First-principles data

r2SCAN run on Sr2SiGeO6 (space group P21, no. 4) finished: volume per atom = 15 Å³/atom
PET-OMat-S (machine-learned potential) run on ZnMg2O3 (space group Cc, no. 9), -1.2% biaxial strain in the (001) plane finished: volume per atom = 12 Å³/atom